Compound & Case & Functional & Remark & Result \\
\hline
amorphous HfO2 and amorphous SiO2 between TiN(001) electrodes with 1.7 more O per nm² & model's only O atom bonded to one Hf and one Si in the amorphous SiO2 in a stack & PBEsol on r²SCAN geometries & atoms' shifts narrowly missed their lab check; one small model of the interface; the shift's zero is unsure by a few tenths of an eV; includes this model's interface dipole & initial-state O 1s binding-energy shift (relative to the mean line 3 to 5.5 Å from the metal in the amorphous HfO2) -0.06 eV \\
a-TiO$_2$ (4.1 OH/nm²) & (benzene)(1,3-cyclohexadiene)ruthenium adsorbed, 1.46 nm² supercell & transition-state theory on r²SCAN+rVV10 & not checked against measurements; one patch of a glass that a learned potential made & Arrhenius activation energy of molecular desorption (250 °C) 0.99 eV; log10 of the prefactor of molecular desorption in s⁻¹ (250 °C) 17.8; log10 of the rate constant of molecular desorption in s⁻¹ (150 °C) 6.0; log10 of the rate constant of molecular desorption in s⁻¹ (250 °C) 8.3; log10 of the rate constant of molecular desorption in s⁻¹ (350 °C) 9.8; log10 of the rate constant of molecular desorption in s⁻¹ (450 °C) 10.9 \\